Calculations on Co4PtGa5 [P4/m] (gap: HSE06) with Meep, on r2SCAN yield a mask's difference in best focus between two pitches of 5.0 nm and a contrast of the mask's dense lines of 94.9 %. Calculations on Tl4WO5 [P1] (no spin) with r2SCAN+rVV10 yield a formation energy of -1.4 eV/atom. With DFT-r2SCAN, we obtain for Ca2SeS [R-3m] a formation energy of -2.4 eV/atom. With DFT-r2SCAN, we obtain for the Ta5Ga3C(11-22) surface [P63/mcm] a work function of 4.4 eV. With Boltzmann equation in PBEsol, we obtain for Cs4NiPdSbP3 [Amm2] (temperature: 300) a mean lattice thermal conductivity at 300 K by the Boltzmann equation in PBEsol of 0.25 W/(m K), a lattice thermal conductivity in its worst direction at 300 K by the Boltzmann equation in PBEsol of 0.17 W/(m K), a ratio of the best direction's lattice thermal conductivity to the worst's at 300 K by the Boltzmann equation in PBEsol of 1.72, a mean width of the phonons, as a share of their frequency, at 300 K by the Boltzmann equation in PBEsol of 7.20 % and a share of the lattice thermal conductivity that is tunnelling between modes at 300 K by the Boltzmann equation in PBEsol of 51.34 %. Calculations on CoAl5(BO3)6 [P-1] (temperature: 300) with DFT-HSE06 yield a lattice thermal conductivity along c at 300 K by the Boltzmann equation in HSE06 of 31.53 W/(m K). With DFT-r2SCAN, we obtain for Al3SiCN3 [Pmn21] a bulk modulus of 210 GPa. Calculations on BiScCl6 [P-31c] with DFT-r2SCAN yield a shear modulus of 4 GPa and a Young's modulus of 10 GPa.